DFT results

Q: What does r2SCAN ΔSCF on r2SCAN+rVV10 geometries give for a surface O atom (bonded to H and Si, and to Mo of the adsorbate; donating an H bond to O; 0.9 Å below the adsorbate-free surface's top heavy atom) beside reacted Mo(NMe2)4 (turned into C8H25MoN4 (with H from the slab, on O)) on amorphous SiO₂ with 4.1 OH groups/nm² (coverage 0.69 per nm²) (remark: its lab check passed, but had no case like this; one small patch, and a learned potential made the glass; the surface is metastable, as it has a lower form; other products may be lower)?
A: The core-level O 1s binding energy (from the vacuum level of the adsorbate-free surface, calibrated to one measured line) is 537.97 eV, the core-level O 1s binding-energy shift (relative to the substrate's own line) is -0.24 eV, the initial-state part of the O 1s shift (relative to the substrate's own line) is -0.12 eV and the final-state (screening) part of the O 1s shift (relative to the substrate's own line) is -0.12 eV.

Task: estimate the PBEsol ΔSCF on r2SCAN+rVV10 geometries result for a surface O atom (bonded to 2 Al, and to Si of the adsorbate; 0.4 Å above the adsorbate-free surface's top heavy atom) beside intact adsorbed SiHCl3 on Al₂O₃(0001) (α phase, clean surface) (coverage 0.73 per nm²) (remark: its lab check passed, but had no case like this; at best metastable, as a reacted form is lower; a bond of the surface opens).
Answer: core-level O 1s binding energy (from the vacuum level of the adsorbate-free surface, calibrated to one measured line) 537.26 eV and core-level O 1s binding-energy shift (relative to the substrate's own line) 1.80 eV